DFT results

With a mean-field microkinetic model on optB88-vdW//rev-vdW-DF2 (worse than guessing on published processes), we obtain for thermal ALD cycle Mo(C6H6)(CO)3/purge/NH3/purge/H2/purge for Mo growth on Mo(110) (doses: 10 Pa for 2 s then 100 Pa for 10 s then 100 Pa for 10 s, with 5 s purges) (remark: this model missed its lab check; the model has no sink for the precursor's carbon, so any that stays limits growth; no growth of Mo, with solid MoC favoured; that may be false, as this functional puts deposition too far uphill; not yet steady) a net Mo growth per cycle (200 °C) of 0.11 atoms/nm².